First-principles data

r²SCAN gives Gd2O2(CO3) (space group #63) a ⟨q_Bader⟩(Gd) of 2.19 e, a ⟨q_Bader⟩(C) of 2.37 e and a ⟨q_Bader⟩(O) of -1.35 e.

r²SCAN gives CeSi5 (space group #71) a d_NN(Si–Si) of 2.36 Å and a nearest-neighbour bond length d(Ce–Si) of 3.02 Å.

r²SCAN predicts that Tl3AsO4 (space group #173) has a bulk elastic modulus of 11 GPa.

HSE gives Cs2ZnTe2 (space group #72) a calculated minimum vertical gap between the valence and conduction bands of 3.11 eV, a calculated band gap in the presence of spin-orbit coupling of 2.83 eV and a calculated E_g^dir (with SOC) of 2.86 eV.